(101)-oriented alpha-cristobalite SiO2 with 4.9 surface NH2 sites per nm², band of the Si-N stretch of NH2 bonded to Si (mixed with the motion of the slab's own bonds; 3 modes per cell) at the reacting site before the step N-H* + Hf(NEtMe)4 → N-Hf(NEtMe)3* + HNEtMe, A_cell = 1.6 nm² by rev-vdW-DF2 (remark: such values missed their lab check in r2SCAN+rVV10; one of several forms of this termination) => intensity-weighted mean harmonic frequency 864 cm⁻¹